## tetragonal Ag₂ZnSiO₄ (I-4, tetragonal)
r2SCAN results
lattice constant a: 4.997 Å
lattice constant c: 8.269 Å
density: 6.002 g/cm³
mean distance to the nearest neighbour: 1.862 Å